Calculated properties

With r2SCAN, we obtain for the barium scandium tantalum sulfide Ba₂ScTaS₆ in R3̄m, No. 166 a main component V_zz of the EFG tensor at Sc of -0.96 ×10²¹ V/m², a Sc quadrupolar asymmetry parameter η_Q of 0.00, a Sc NQCC (absolute value) of 5.12 MHz and a max. NQR freq. (Sc) of 1.10 MHz.